r2SCAN predicts that KTl2VF6 (P-1) has a largest spin moment on one atom of 1.850 μB.